Simulation summary

Cd$_{14}$SnSe$_{16}$ in Cm by r2SCAN meta-GGA → crystallographic density D$_{x}$ 5.47 g/cc, decomposition energy ΔE$_{d}$ (compound minus competing phases) 27 meV atom⁻¹, cohesive energy (E$_{coh}$) 2.60 eV atom⁻¹
KVO$_{3}$ (potassium metavanadate) in Pbcm by r2SCAN meta-GGA → crystallographic density D$_{x}$ 2.93 g/cc, decomposition energy ΔE$_{d}$ (compound minus competing phases) -19 meV atom⁻¹, cohesive energy (E$_{coh}$) 5.35 eV atom⁻¹ [experiment: density 2.9 g/cm³ (orthorhombic, directly measured)]
BaIrZn in P6$_{3}$/mmc by r2SCAN meta-GGA → crystallographic density D$_{x}$ 8.74 g/cc, decomposition energy ΔE$_{d}$ (compound minus competing phases) 109 meV atom⁻¹, cohesive energy (E$_{coh}$) 3.80 eV atom⁻¹, DOS(E$_{F}$) 0.47 per eV per atom
Sc2Mo6N9 in P63/mcm by r2SCAN meta-GGA → crystallographic density D$_{x}$ 7.35 g/cc, cohesive energy (E$_{coh}$) 5.99 eV atom⁻¹, DOS(E$_{F}$) 0.229 per eV per atom
sanbornite (barium disilicate) by r2SCAN+rVV10 → crystallographic density D$_{x}$ 3.82 g/cc, decomposition energy ΔE$_{d}$ (compound minus competing phases) -5 meV atom⁻¹, cohesive energy (E$_{coh}$) 6.45 eV atom⁻¹ [experiment: density 3.73 g/cm³ (given as specific gravity)]
LaNi$_{2}$Al$_{3}$ in P6/mmm by r2SCAN meta-GGA → crystallographic density D$_{x}$ 5.55 g/cc, decomposition energy ΔE$_{d}$ (compound minus competing phases) 61 meV atom⁻¹, cohesive energy (E$_{coh}$) 4.60 eV atom⁻¹, DOS(E$_{F}$) 0.60 per eV per atom
NaNi2SbAs2 in P63/mmc by r2SCAN meta-GGA → crystallographic density D$_{x}$ 6.18 g/cc, decomposition energy ΔE$_{d}$ (compound minus competing phases) 62 meV atom⁻¹, cohesive energy (E$_{coh}$) 3.41 eV atom⁻¹, DOS(E$_{F}$) 0.42 per eV per atom
In$_{2}$Zr$_{6}$C$_{3}$Se$_{6}$ in P6$_{3}$/m by r2SCAN meta-GGA → crystallographic density D$_{x}$ 6.10 g/cc, decomposition energy ΔE$_{d}$ (compound minus competing phases) 72 meV atom⁻¹, cohesive energy (E$_{coh}$) 5.67 eV atom⁻¹, DOS(E$_{F}$) 0.20 per eV per atom